Computed values

At the DFT-HSE06 level, the chromium neptunium molybdenum oxide CrNpMoO6 (space group #163) shows a calculated Eg of 1.54 eV. According to r²SCAN+rVV10, In2SiS3 (space group #2) has an elastic constant C44 of 8.3 GPa, an elastic constant C55 of 11.2 GPa, an elastic constant C66 of 4.0 GPa, an elastic constant C14 of -0.7 GPa, an elastic constant C15 of -9.1 GPa and an elastic constant C16 of 2.2 GPa. At the DFT-HSE06 level, C14H6Br2S4 (space group P21/c) shows a calculated minimum direct energy gap of 2.53 eV and a calculated band gap including spin-orbit coupling of 2.38 eV. At the DFT-r2SCAN level, AgAuZn intermetallic (space group #194) shows a worst-axis ρ0λ of 9.89 ×10⁻¹⁶ Ω m². At the r²SCAN+U level, the magnesium iron iridium oxide Mg2FeIrO6 (space group #146) shows a K/G of 2.12, a longitudinal sound velocity of 6.84 km s⁻¹, a shear-wave speed cs of 3.68 km s⁻¹, a vm of 4.11 km s⁻¹, a Debye temperature of 562 K and a lower limit of lattice thermal conductivity of 1.7 W/(m·K). At the DFT-r2SCAN level, Nb5GaSn2 intermetallic (space group #140) shows an E_f of -0.31 eV per atom. According to r²SCAN shifted to the HSE06 gap, Li3SmS3 (space group R-3) has a refractive index in the long-wavelength limit of 2.13, an electronic dielectric constant of 4.55, a refractive index at 589 nm of 2.22, a long-wavelength Δn of 0.028, a birefringence value (Δn) at λ = 589 nm of 0.034 and a νd of 17. According to DFT-r2SCAN, Nb7S8 (space group P3m1) has a theoretical density of 5.93 g/cc. According to DFT-r2SCAN, Rb3PaGe2O8 (space group P-3m1) has a mh (∥ ab) of 6.2 m_0 and an effective hole mass along the crystallographic c axis of 5.5 m_0. At the DFT-r2SCAN level, La2Au4Ga3Bi intermetallic (space group #115) shows a V/N of 22.4 Å^3/atom. At the DFT-r2SCAN level, CaCoZnGa2 intermetallic (space group #123) shows a real part of the dielectric function at 633 nm of 12 and an imaginary dielectric function ε2(633 nm) of 18. At the DFT-r2SCAN level, Sr2Co2Si2C (space group #12) shows a N(EF) of 0.46 per eV per atom. At the DFT-r2SCAN level, the potassium sodium gallium hydride KNaGa2H8 (space group #166) shows a first-neighbor distance r(Ga–H) of 1.58 Å, a first-neighbor distance r(Na–H) of 2.38 Å and a first-neighbor distance r(K–H) of 2.83 Å. According to r²SCAN+U, the calcium copper vanadium oxide CaCu3V4O12 (space group #148) has a fractional change in magnetic moment per fractional change in volume of 0.92 and a K of 225 GPa. At the r²SCAN+rVV10 level, C12H22Cl2MgN10O6 (space group #2) shows an average volume of magnesium atoms by Bader partitioning of 4.7 Å^3, an average volume of carbon atoms by Bader partitioning of 9.5 Å^3, an average volume of oxygen atoms by Bader partitioning of 19.1 Å^3, an average volume of nitrogen atoms by Bader partitioning of 13.1 Å^3, an average volume of hydrogen atoms by Bader partitioning of 3.5 Å^3 and an average volume of chlorine atoms by Bader partitioning of 37.4 Å^3. At the DFT-r2SCAN level, TaPd5Ag2 intermetallic (space group #139) shows a calculated band gap including spin-orbit coupling of 0.00 eV.